First-principles data

Within r2SCAN, a (31-40) grain boundary in Ru is found to have a boundary energy of 1.94 J/m², an excess volume of 0.315 Å and a specific resistance of 0.7137 fΩ m².